DFT results

Task: estimate the ωB97X-D3(BJ) result for gaseous YH(OiPr)2⁺ (doublet, rearranged, cation of: hydridodiisopropoxoyttrium).
Answer: Y Hirshfeld charge 0.78 e and net Hirshfeld spin population at the Y site 0.95

Q: What does ωB97X-D3(BJ) give for gaseous Y(NMe2)2(OH)⁺ (doublet, cation of: bis(dimethylamido)(hydroxo)yttrium)?
A: The Y Hirshfeld charge is 0.99 e, the min. Hirshfeld charge, single NMe2 ligand is -0.10 e, the highest sum of Hirshfeld atomic charges within one dimethylamido ligand is 0.36 e, the total Hirshfeld charge on the hydroxido ligand is -0.26 e, the net Hirshfeld spin population at the Y site is 0.03 and the minimum Hirshfeld spin population on a single dimethylamido ligand is 0.01.